Within DFT-LDA, Cr substituting for Fe (site 3 of 6) in Fe6Co2Pd3Ni (P4mm) (16.7% Cr) is found to have a mean density of states in a window of roughly ±0.4 eV centred on EF of 1.103 states/eV per atom, a spin polarisation in the vicinity of the Fermi level of -28.79 %, a total spin moment ms of the cell of 16.99 μB and a largest local magnetic moment (spin contribution) of 2.690 μB. YRu2Ga2C (P4/mmm) was studied in HSE06 hybrid DFT, where its mean density of states in a window of roughly ±0.4 eV centred on EF equals 0.340 states/eV per atom. Within DFT-LDA, L10 NiFe (P4/mmm) is found to have a mean density of states in a window of roughly ±0.4 eV centred on EF of 0.986 states/eV per atom, a spin polarisation in the vicinity of the Fermi level of -22.79 % and a largest local magnetic moment (spin contribution) of 2.493 μB. Experiment gives Fe0.5Ni0.5 (alloy, Fm-3m) an ordered moment of 2.6 μB (for Fe, neutron diffraction and magnetometry). Ca2RhAl3 (R-3m) was studied in GGA-PBEsol, where its mean density of states in a window of roughly ±0.4 eV centred on EF equals 0.519 states/eV per atom. Ga substituting for Si (site 1 of 2) in Zr2Si (P31m) (1 in 9) was studied in r²SCAN+SOC, where its mean density of states in a window of roughly ±0.4 eV centred on EF equals 0.780 states/eV per atom. Within HISS, a neutral W monovacancy (V_{W}) (site 1 of 3) in W3Si5C8 (Pm) (supercell size: 64 atoms) is found to have a mean density of states in a window of roughly ±0.4 eV centred on EF of 0.112 states/eV per atom. F substituting for O (2-fold site) in Ba5V5O14 (P-3m1) (1 in 14) was studied in DFT-LDA, where its mean density of states in a window of roughly ±0.4 eV centred on EF equals 0.437 states/eV per atom, its spin polarisation in the vicinity of the Fermi level equals 49.96 %, its total spin moment ms of the cell equals 6.001 μB and its largest local magnetic moment (spin contribution) equals 1.660 μB. Within r²SCAN+SOC, Sn on the Al site (Sn_{Al}) (next to 6 Al, 3 Hf and 3 Ti) in HfTi4Al2C3 (R3m) (1-in-8 replacement) is found to have a mean density of states in a window of roughly ±0.4 eV centred on EF of 0.307 states/eV per atom. WInO4 (Pmmm) was studied in MGGAC, where its mean density of states in a window of roughly ±0.4 eV centred on EF equals 0.292 states/eV per atom. Within GGA-PBEsol, Si substituting for Al in Ru3Al2B2 (Cmmm) (1 in 10) is found to have a mean density of states in a window of roughly ±0.4 eV centred on EF of 0.420 states/eV per atom. A neutral O interstitial in Ba2Au3 (R-3m) (35-atom cell) was studied in GGA-PBEsol, where its mean density of states in a window of roughly ±0.4 eV centred on EF equals 0.459 states/eV per atom. Within HSE06 hybrid DFT, Y15LuAs2P6Te8 (Cm) is found to have a mean density of states in a window of roughly ±0.4 eV centred on EF of 0.306 states/eV per atom. Neutral Ni on the Ir site (Ni_{Ir}) in CaIrNi (C2/m) (supercell size: 36 atoms) was studied in GGA-PBEsol, where its mean density of states in a window of roughly ±0.4 eV centred on EF equals 0.755 states/eV per atom. Nb on the La site (Nb_{La}) in rhombohedral perovskite LaCuO3 (1-in-8 replacement) was studied in r2SCAN meta-GGA, where its mean density of states in a window of roughly ±0.4 eV centred on EF equals 0.274 states/eV per atom. Ga on the Zn site (Ga_{Zn}) in YPdZn (P31m) (1-in-9 replacement) was studied in TM, where its mean density of states in a window of roughly ±0.4 eV centred on EF equals 0.660 states/eV per atom. Au on the Ni site (Au_{Ni}) (site 2 of 3) in CoNi3Cu2Al6 (P4mm) (16.7% Au-doped) was studied in GGA-PBEsol, where its mean density of states in a window of roughly ±0.4 eV centred on EF equals 0.339 states/eV per atom, its spin polarisation in the vicinity of the Fermi level equals 3.44 %, its total spin moment ms of the cell equals 0.583 μB and its largest local magnetic moment (spin contribution) equals 0.319 μB.